Compound & Space group & System & measured & Functional & Remark & Result \\
\hline
Al1 O4 Rb1 Si1 & P6$_{3}$ & using the KAlSiO$_{4}$ cell parameters & - & mBJ & doubtful & hole eff. mass (directional harmonic avg.) 2.485 mₑ \\
wurtzite InN & P63mc & - & band gap = 0.67 eV (wurtzite, 300 K) & LAK & - & computed band gap 0.23 eV \\
Hf5 S7 Se3 & P3m1 & - & - & PBE0@PBE & - & computed band gap 1.43 eV \\
HfZr3Se8 & P-3m1 & -0.8% biaxial strain in the (0001) plane & - & PBE+D3(BJ) & - & lattice parameter along the a axis 7.409 Å; cell length c 6.065 Å; ρ$_{calc}$ 6.243 g cm⁻³; nearest-neighbor distance averaged over all atoms 2.670 Å; distance from hafnium to the closest atom in its first coordination shell 2.664 Å; distance from Hf to its farthest first-shell neighbor 2.664 Å \\